Relaxed structures from a DFT study of these cases:
- the etch step (*Ge)(*GeF)(*Si)SiF + F2(g) → (*GeF)(*Si)SiF2 + *GeF (F2 breaking the Si-Ge back bond) on Si0.5Ge0.5(100)-(2×1), with one F on each dimer atom
- the etch step F2(g) → F (on a further Ge and a further Ge) + F (on the site's neighbour Ge), with the surface's Ge-Ge parted (the first reaction of F2 near the Si-Ge back bond of (*Ge)(*GeF)(*Si)SiF) on Si0.5Ge0.5(100)-(2×1), with one F on each dimer atom

They can include metastable forms, forms that only their symmetry keeps from distorting, and reference structures, such as a clean host or a free molecule. Many lattices were held, and may come from another functional. Learned potentials proposed many of the starting structures, and made any amorphous part.

A slab (10 F, 28 Ge, 16 H and 28 Si atoms), relaxed in r2SCAN+rVV10 with the first 32 atoms held:
82
Lattice="11.0667 0 0 0 11.0667 0 0 0 25" pbc="T T F"
H 3.598 0.842 6.015
H 9.121 0.841 6.005
H 4.704 1.916 6.021
H 10.257 1.954 6.036
H 0.807 3.582 6.037
H 6.372 3.599 6.016
H 1.93 4.685 6.029
H 7.483 4.721 6.046
H 9.133 6.326 6.044
H 3.584 6.371 6
H 4.724 7.489 6.036
H 10.237 7.505 6.044
H 0.831 9.102 6.049
H 6.342 9.119 6.042
H 1.928 10.234 6.016
H 7.467 10.225 6.018
Ge 2.767 0 6.959
Ge 8.3 0 6.959
Si 0 2.767 6.959
Ge 5.533 2.767 6.959
Ge 2.767 5.533 6.959
Si 8.3 5.533 6.959
Si 0 8.3 6.959
Si 5.533 8.3 6.959
Si 1.383 1.383 8.343
Ge 6.917 1.383 8.343
Si 4.15 4.15 8.343
Ge 9.683 4.15 8.343
Si 1.383 6.917 8.343
Si 6.917 6.917 8.343
Ge 4.15 9.683 8.343
Ge 9.683 9.683 8.343
Si 5.535 -0.001 9.732
Si 2.738 2.789 9.662
Si 0.052 5.524 9.705
Ge 5.556 5.512 9.722
Ge 2.753 8.273 9.74
Si 8.261 8.3 9.697
Ge -0.001 0.043 9.761
Ge 8.315 2.751 9.798
Ge 4.165 1.454 11.038
Ge 9.679 6.912 11.028
Si 1.368 4.109 11.089
Si 6.904 4.133 11.114
Si 1.422 9.719 11.061
Si 9.706 1.393 11.216
Ge 4.159 6.893 11.196
Ge 6.894 9.663 11.166
Si 2.773 0.029 12.352
Si 8.261 5.544 12.377
Ge 0.018 8.385 12.429
Si 0.021 2.782 12.534
Ge 5.398 2.952 12.545
Ge 2.785 5.398 12.574
Si 5.522 8.269 12.622
Ge 8.324 11.063 12.626
Si 1.433 1.347 13.785
Ge 1.109 6.676 13.791
Si 4.137 9.81 13.788
Ge 6.8 1.438 13.879
Ge 9.582 4.164 13.851
Si 6.935 6.823 13.855
Si 9.742 9.635 13.954
Ge 3.933 4.309 14.451
Si 5.053 0.438 15.11
Ge 7.697 3.295 15.136
Ge 8.768 7.753 15.108
Si 0.348 10.805 15.104
Ge 3.25 2.096 15.194
Si 6.045 5.124 15.237
Si 10.417 5.93 15.193
F 1.986 7.627 15.282
Ge 2.376 9.448 15.366
F 2.736 5.13 15.602
F 10.947 0.275 16.526
F 5.462 11.002 16.566
F 5.957 5.642 16.745
F 10.86 5.579 16.674
F 8.287 8.217 16.722
F 2.631 2.089 16.832
F 8.24 2.923 16.757
F 2.917 9.431 17.003

A slab (10 F, 28 Ge, 16 H and 28 Si atoms), relaxed in r2SCAN+rVV10 with the first 32 atoms held:
82
Lattice="11.0667 0 0 0 11.0667 0 0 0 25" pbc="T T F"
H 3.598 0.842 6.015
H 9.121 0.841 6.005
H 4.704 1.916 6.021
H 10.257 1.954 6.036
H 0.807 3.582 6.037
H 6.372 3.599 6.016
H 1.93 4.685 6.029
H 7.483 4.721 6.046
H 9.133 6.326 6.044
H 3.584 6.371 6
H 4.724 7.489 6.036
H 10.237 7.505 6.044
H 0.831 9.102 6.049
H 6.342 9.119 6.042
H 1.928 10.234 6.016
H 7.467 10.225 6.018
Ge 2.767 0 6.959
Ge 8.3 0 6.959
Si 0 2.767 6.959
Ge 5.533 2.767 6.959
Ge 2.767 5.533 6.959
Si 8.3 5.533 6.959
Si 0 8.3 6.959
Si 5.533 8.3 6.959
Si 1.383 1.383 8.343
Ge 6.917 1.383 8.343
Si 4.15 4.15 8.343
Ge 9.683 4.15 8.343
Si 1.383 6.917 8.343
Si 6.917 6.917 8.343
Ge 4.15 9.683 8.343
Ge 9.683 9.683 8.343
Si 2.727 2.807 9.673
Si 0.054 5.516 9.707
Ge 5.534 5.529 9.731
Ge 2.748 8.282 9.744
Si 8.26 8.299 9.686
Si 5.543 11.055 9.721
Ge 0.003 0.039 9.769
Ge 8.327 2.745 9.789
Ge 4.114 1.394 11.01
Ge 9.67 6.906 11.001
Si 1.376 4.128 11.125
Si 6.93 4.158 11.082
Si 1.4 9.698 11.084
Si 9.715 1.402 11.218
Ge 4.15 6.918 11.218
Ge 6.906 9.667 11.156
Ge 5.53 2.782 12.421
Si 8.28 5.541 12.371
Ge 11.061 8.318 12.414
Si 2.768 11.056 12.394
Si 0.044 2.764 12.551
Ge 2.727 5.488 12.621
Si 5.529 8.309 12.617
Ge 8.338 11.064 12.616
Si 1.428 1.306 13.831
Ge 9.668 4.221 13.843
Si 6.958 6.855 13.823
Si 9.769 9.655 13.925
Si 4.11 9.759 13.851
Ge 6.841 1.393 13.963
Ge 4.216 4.122 14.003
Ge 1.299 6.943 13.983
Si 5.007 0.427 15.145
Ge 3.265 2.173 15.126
Ge 7.785 3.325 15.109
Si 6.087 5.103 15.127
Ge 8.787 7.792 15.06
Ge 2.254 8.888 15.102
Si 0.49 10.622 15.098
Si 10.498 6.037 15.151
F 5.839 5.537 16.645
F 0.132 11.05 16.593
F 5.369 11.064 16.637
F 10.732 5.621 16.675
F 8.27 8.206 16.679
F 2.756 2.523 16.762
F 8.257 2.977 16.757
F 2.716 8.537 16.752
F 2.051 5.487 16.954
F 3.46 5.541 16.96

A slab (10 F, 28 Ge, 16 H and 28 Si atoms), relaxed in r2SCAN+rVV10 with the first 32 atoms held:
82
Lattice="11.0667 0 0 0 11.0667 0 0 0 25" pbc="T T F"
H 3.598 0.842 6.015
H 9.121 0.841 6.005
H 4.704 1.916 6.021
H 10.257 1.954 6.036
H 0.807 3.582 6.037
H 6.372 3.599 6.016
H 1.93 4.685 6.029
H 7.483 4.721 6.046
H 9.133 6.326 6.044
H 3.584 6.371 6
H 4.724 7.489 6.036
H 10.237 7.505 6.044
H 0.831 9.102 6.049
H 6.342 9.119 6.042
H 1.928 10.234 6.016
H 7.467 10.225 6.018
Ge 2.767 0 6.959
Ge 8.3 0 6.959
Si 0 2.767 6.959
Ge 5.533 2.767 6.959
Ge 2.767 5.533 6.959
Si 8.3 5.533 6.959
Si 0 8.3 6.959
Si 5.533 8.3 6.959
Si 1.383 1.383 8.343
Ge 6.917 1.383 8.343
Si 4.15 4.15 8.343
Ge 9.683 4.15 8.343
Si 1.383 6.917 8.343
Si 6.917 6.917 8.343
Ge 4.15 9.683 8.343
Ge 9.683 9.683 8.343
Si 2.724 2.809 9.672
Si 0.05 5.518 9.707
Ge 5.539 5.525 9.731
Ge 2.75 8.279 9.744
Si 8.261 8.298 9.688
Si 5.545 11.053 9.72
Ge 0.002 0.04 9.768
Ge 8.327 2.745 9.791
Ge 4.114 1.394 11.002
Ge 9.664 6.901 11.009
Si 1.369 4.13 11.124
Si 6.935 4.157 11.089
Si 1.397 9.695 11.079
Si 9.714 1.402 11.221
Ge 4.157 6.914 11.215
Ge 6.908 9.665 11.157
Ge 5.529 2.777 12.416
Si 8.28 5.537 12.393
Ge 11.059 8.317 12.412
Si 2.767 11.055 12.379
Si 0.035 2.77 12.555
Ge 2.727 5.488 12.614
Si 5.538 8.3 12.617
Ge 8.339 11.06 12.619
Si 1.42 1.3 13.813
Si 6.954 6.847 13.849
Si 4.117 9.759 13.828
Ge 9.668 4.222 13.874
Si 9.761 9.643 13.93
Ge 6.844 1.397 13.962
Ge 4.204 4.109 13.992
Ge 1.308 6.951 13.976
Si 5.013 0.415 15.131
Ge 3.265 2.144 15.102
Ge 7.764 3.331 15.13
Si 6.045 5.103 15.145
Ge 8.797 7.773 15.084
Ge 2.255 8.911 15.074
Si 0.482 10.626 15.086
Si 10.536 6.031 15.174
F 5.715 5.532 16.643
F 5.361 11.048 16.625
F 0.142 11.053 16.585
F 10.855 5.621 16.679
F 8.286 8.208 16.7
F 2.732 8.622 16.74
F 2.755 2.446 16.754
F 8.227 2.954 16.773
F 2.725 4.826 16.886
F 2.78 6.247 16.871

A slab (10 F, 28 Ge, 16 H and 28 Si atoms), relaxed in r2SCAN+rVV10 with the first 32 atoms held:
82
Lattice="11.0667 0 0 0 11.0667 0 0 0 25" pbc="T T F"
H 3.598 0.842 6.015
H 9.121 0.841 6.005
H 4.704 1.916 6.021
H 10.257 1.954 6.036
H 0.807 3.582 6.037
H 6.372 3.599 6.016
H 1.93 4.685 6.029
H 7.483 4.721 6.046
H 9.133 6.326 6.044
H 3.584 6.371 6
H 4.724 7.489 6.036
H 10.237 7.505 6.044
H 0.831 9.102 6.049
H 6.342 9.119 6.042
H 1.928 10.234 6.016
H 7.467 10.225 6.018
Ge 2.767 0 6.959
Ge 8.3 0 6.959
Si 0 2.767 6.959
Ge 5.533 2.767 6.959
Ge 2.767 5.533 6.959
Si 8.3 5.533 6.959
Si 0 8.3 6.959
Si 5.533 8.3 6.959
Si 1.383 1.383 8.343
Ge 6.917 1.383 8.343
Si 4.15 4.15 8.343
Ge 9.683 4.15 8.343
Si 1.383 6.917 8.343
Si 6.917 6.917 8.343
Ge 4.15 9.683 8.343
Ge 9.683 9.683 8.343
Si 2.726 2.804 9.662
Si 0.017 5.532 9.69
Ge 5.545 5.528 9.731
Ge 2.768 8.278 9.748
Si 8.259 8.294 9.697
Si 5.558 11.026 9.723
Ge 0.001 0.047 9.771
Ge 8.324 2.761 9.797
Ge 4.122 1.374 10.978
Ge 9.646 6.901 11.035
Si 1.316 4.117 11.06
Si 6.957 4.198 11.109
Si 1.418 9.705 11.065
Si 9.707 1.415 11.224
Ge 4.188 6.919 11.23
Ge 6.905 9.631 11.195
Ge 5.557 2.76 12.366
Ge 0.006 8.341 12.385
Si 2.793 11.049 12.384
Ge 2.628 5.518 12.49
Si 8.284 5.555 12.477
Ge 8.328 0.014 12.618
Si 0.035 2.782 12.56
Si 5.573 8.253 12.716
Ge 3.958 3.949 13.736
Si 1.438 1.299 13.8
Ge 9.687 4.22 13.919
Ge 1.306 6.961 13.94
Si 9.832 9.724 13.886
Si 4.131 9.756 13.853
Ge 6.821 1.418 13.964
Si 7.072 6.891 14.018
F 4.928 5.16 14.674
Ge 8.946 7.91 15.09
Ge 2.27 8.89 15.076
Si 0.528 10.641 15.083
Si 5.012 0.42 15.16
Ge 3.234 2.116 15.154
Ge 7.843 3.236 15.214
Si 10.574 6.066 15.192
Si 6.819 5.365 15.851
F 0.179 0.002 16.578
F 5.39 0.004 16.648
F 8.523 2.527 16.665
F 2.721 2.599 16.747
F 8.129 5.727 16.735
F 11.002 5.664 16.669
F 2.732 8.518 16.72
F 8.422 8.48 16.661
F 5.7 5.439 16.962
